First-principles data

* wurtzite indium arsenide (10-10), 11.3 Å slab: DFT (LDA) electron affinity 4.7 eV [measured: InAs (cubic, F-43m): electron affinity 4.9 eV]
* ZrS3, sheet: vdW-DF2 electron affinity 5.0 eV
* copper germanium selenide (010) in #9, 17.9 Å slab: r2SCAN+rVV10 electron affinity 4.7 eV
* tiemannite (mercury selenide), (110) facet, 4.3 Å slab: DFT (LDA) electron affinity 4.3 eV
* PbGeO4, (010)-oriented film, ~10 Å thick ({110} of the parent tetragonal lattice): rev-vdW-DF2 electron affinity 7.3 eV
* sodium lutetium oxide (NaLuO2) in #141, (001) facet, 10.1 Å slab: HSE06@PBE electron affinity 1.3 eV
* zincblende scandium nitride (110) in #216, 6.8 Å slab: DFT-PBEsol electron affinity 2.1 eV
* In2Ga2Se3Te, As dopant on a Se site (site 3 of 3) in a sheet, 8.33% As substitution: HSE06+D3(BJ) (remark: doubtful) electron affinity 5.4 eV
* cadmium mercury telluride (CdHgTe2) in #160, (11-20) facet, 9.4 Å slab: DFT-PBEsol electron affinity 4.2 eV
* barium cadmium arsenide (Ba2CdAs2) in #36, (100) facet, 9.1 Å slab: WC electron affinity 2.9 eV
* Si3As3N (0001) in #176, 9.6 Å slab: DFT-PBEsol electron affinity 4.1 eV
* InAlSb2 in R3m, (11-20) surface, 4.5 Å film: DFT-PBEsol electron affinity 3.8 eV
* gallium aluminum arsenide (GaAl2As3) in #119, (100) facet, 6.1 Å slab: revPBE electron affinity 4.7 eV
* calcium chloride, (001)-oriented film, ~10 Å thick: DFT-r2SCAN electron affinity 1.3 eV
* ferroelectric lithium tantalate (11-20), 7.7 Å slab: DFT-PBE electron affinity 4.0 eV
* Sb2Se2Te, neutral Se vacancy (6-fold site) in a sheet, -1.5% in-plane biaxial strain, 35-atom supercell: DFT-PBE (remark: doubtful) electron affinity 4.6 eV